Simulation summary

| Crystal | Space group | Functional | E − E(C2/m order, 71% unlike pairs) [meV per atom] |
|---|---|---|---|
| CsRbPdSe2 | Imm2, #44 | PBEsol | 0.451 |